crystal	system	method	remark	result
SiO$_2$(101) (α-cristobalite, 4.9 single silanols/nm²)	band of the bend of OH bonded to Si (mixed with the Si-O stretch of OH bonded to Si; motion of the slab's own bonds; 2 modes per cell) at the reacting site before the step O-H* + SiMe3(OMe) → O-SiMe2(OMe)* + CH4, A$_{cell}$ = 1.6 nm²	rev-vdW-DF2	such values missed their lab check in r2SCAN+rVV10	harmonic wavenumber (intensity-weighted mean) 977 cm-1
pristine Si(100) in the p(2×2) asymmetric-dimer structure	band of the antisymmetric Hf-Cl stretch of Cl bonded to Hf (mixed with the motion of the slab's own bonds; one mode per cell) at the reacting site after the step HfCl3* → HfCl2* + Cl* (earlier: HfCl4 dissociates at its bond to Cl), A$_{cell}$ = 1.2 nm²	rev-vdW-DF2	the product may have lower forms; less sure, as it couples to atoms that were held	harmonic wavenumber 389 cm-1